HISS gives Sc5As4Se in I4/m a density of states within about 0.4 eV of the Fermi energy of 0.172 states/eV per atom.